Computed values

When Pt on TiO2 is measured, the Schottky barrier for electrons is 0.73 eV (8 nm thin film, I-V). the Pt (111)–TiO₂ (110) (brookite type) interface was studied in r2SCAN+rVV10 with HSE06 band edges, where its Schottky barrier to the conduction band equals 0.97 eV.

Within r2SCAN+rVV10, a VTc (110) (Pm3̄m)/ZnGa₂O₄ (110) (Fd3̄m) junction (remark: this method failed a lab check: work of separation) is found to have a work of separation per unit area of 2.59 J/m².

Within r2SCAN+rVV10, I-42d ZnSiAs2(110) on P-4m2 AlInP2(100) [zincblende (110)], fit 2 (remark: not checked against measurements) is found to have a valence band offset ΔEv (positive if lower in AlInP₂) of 0.51 eV and a conduction band offset ΔEc (positive if lower in AlInP₂) of 0.04 eV.

Within r2SCAN+rVV10, the Tl (0001)–CrB-type NbB (111) interface is found to have an interface separation energy of 1.64 J/m², a Wad (capped at 2γ_metal) of 0.94 J/m², a contact angle (CA) of 0 ° and an equilibrium interface separation deq of 2.33 Å.